hydroxylated (0001) surface of α-Al2O3 with a bridging OH density of 15.3 nm⁻², surface O atom (bonded to H and Al, and to B of the adsorbate; donating 2 H bonds to O; 0.5 Å above the adsorbate-free surface's top heavy atom) beside intact adsorbed BCl3, coverage 0.73 per nm² by r2SCAN+rVV10 (remark: a bond of the surface opens) -> O–H bond length 1.00 Å, O–Al bond length 2.03 Å, distance from surface O to the bonded B atom of the adsorbate 1.47 Å, minimum d(H···A) for hydrogen bonds donated to O 1.74 Å
OH-terminated α-cristobalite SiO2(101) bearing 4.9 single Si–OH groups per square nanometer, surface O atom (bonded to H and Si, and to Ga of the adsorbate; donating an H bond to O; 0.1 Å below the adsorbate-free surface's top heavy atom) beside the adsorbed product of the step O-GaEt2* + H2O → O-GaEt(OH)* + C2H6 (earlier: GaEt3 binds at O-H and loses Et as C2H6), coverage 0.61 per nm² by r2SCAN+rVV10 (remark: the product may have lower forms) -> O–H bond length 0.97 Å, O–Si bond length 1.68 Å, distance from surface O to the bonded Ga atom of the adsorbate 2.16 Å, H-to-acceptor separation in the H bond donated to oxygen 2.30 Å
amorphous InGaZnO4 with 6.9 OH groups/nm², surface O atom (bonded to H, and to Zr of the adsorbate; accepting an H bond from O, donating an H bond to O; 1.5 Å below the adsorbate-free surface's top heavy atom) beside the adsorbed product of the step O-Zr(NEtMe)3* + H2O → O-Zr(NEtMe)2(OH)* + HNEtMe (earlier: Zr(NEtMe)4 binds at O-H and loses NEtMe as HNEtMe), coverage 0.86 per nm² by r2SCAN+rVV10 (remark: one small patch, and a learned potential made the glass; the surface is metastable, as it has a lower form; the product may have lower forms) -> O–H bond length 0.98 Å, distance from surface O to the bonded Zr atom of the adsorbate 2.03 Å, H-to-acceptor separation in the H bond donated to oxygen 1.92 Å, accepted H-bond length (H···acceptor, O donor) 2.20 Å
hydroxylated monoclinic HfO2(-111) surface (2.3 terminal OH/nm², 2.3 bridging OH/nm²), surface O atom (bonded to H and Hf, and to Si of the adsorbate; donating an H bond to Cl; 0.1 Å above the adsorbate-free surface's top heavy atom) beside reacted SiCl4 (split into Cl3Si (on Hf and O) and Cl (on Hf)), coverage 0.76 per nm² by r2SCAN+rVV10 (remark: other products may be lower) -> O–H bond length 0.99 Å, O–Hf bond length 2.17 Å, distance from surface O to the bonded Si atom of the adsorbate 1.69 Å, H-to-acceptor separation in the H bond donated to chlorine 2.13 Å